{"formula": "Al7Cu", "sg": "Fm-3m, cubic", "xc": "DFT-r2SCAN", "reflectance (450 nm) [%]": 85, "reflectance (550 nm) [%]": 84, "reflectance (633 nm) [%]": 82, "reflectance (650 nm) [%]": 82}
{"formula": "InPt2Si2", "sg": "C2/m, monoclinic", "xc": "DFT-r2SCAN", "field gradient Vzz (In) [×10²¹ V/m²]": -22.3, "field gradient's asymmetry (In)": 0.67, "quadrupole coupling size (In) [MHz]": 416, "highest NQR line (In) [MHz]": 66.8, "field gradient Vzz (Si) [×10²¹ V/m²]": 2.48, "field gradient's asymmetry (Si)": 0.01}
{"formula": "wurtzite-stannite ZnAg2GeS4", "xc": "r²SCAN shifted to the HSE06 gap", "computed onset above band gap [eV]": 0.17, "onset of direct absorption at 10 per μm [eV]": 3.38, "direct absorption at 589 nm [per μm]": 1.1, "efficiency of an ideal solar cell 0.5 μm thick by direct absorption [%]": 20.0}
{"formula": "Mg2HfFe9", "sg": "R-3m", "xc": "DFT-r2SCAN", "sizes of spin moments (with spin-orbit coupling, Mg) [μB]": 0.16, "sizes of spin moments (with spin-orbit coupling, Hf) [μB]": 0.49, "net spin moment (with spin-orbit coupling) [μB per formula unit]": 21.47}
{"formula": "Mo3V2", "sg": "R-3m, rhombohedral", "xc": "DFT-r2SCAN", "bulk modulus [GPa]": 243}
{"formula": "VFr2TeSe2", "sg": "C2/m, monoclinic", "xc": "r²SCAN+rVV10", "electron density of states mass [m_e]": 4.3, "effective density of conduction states at 300 K [per cm³]": 2.3e+20, "distance to the next conduction band of its spin [eV]": 0.02, "hole mass [m_e]": 8.5, "hole density of states mass [m_e]": 7.6, "effective density of valence states at 300 K [per cm³]": 5.2e+20}
{"formula": "Rb4Sb2S5", "sg": "Cm, monoclinic", "xc": "r²SCAN+rVV10", "electron density of states mass [m_e]": 2.0, "effective density of conduction states at 300 K [per cm³]": 6.9e+19, "distance to the next conduction band [eV]": 0.35, "hole mass [m_e]": 1.7, "hole density of states mass [m_e]": 1.7, "effective density of valence states at 300 K [per cm³]": 5.5e+19}
{"formula": "SrN2", "sg": "P4_2/mnm, tetragonal", "xc": "DFT-HSE06", "computed band gap [eV]": 1.3}